monoclinic HfO2, H(i)-Ti(Hf) complex, net spin 0 μB at charge -1 and 1 μB at charge -2, in a metastable form at charge -1; HSE06 (remark: one charge is never the lowest (negative U); the pair isn't bound at some charges; the host also self-traps holes; such energies were too low in their lab check); Eem for hole capture at q = -2 (vertical, if radiative): 2.88 eV; vertical photoionisation energy for hole release from charge state -1: 5.01 eV
ordered Hf0.5Zr0.5O2 (Pc), Va(O)-Si(Hf) complex, on the O site with 2 Hf + 1 Zr neighbours at a mean 2.11 Å, net spin 1 μB at charge -1 and 0 μB at charge -2; DD-r²SCAN (remark: it has rearranged away from the named sites; a lower electronic state was found; the host also self-traps holes; such values missed their lab check); Eem for hole capture at q = -2 (vertical, if radiative): 4.26 eV; vertical photoionisation energy for hole release from charge state -1: 6.23 eV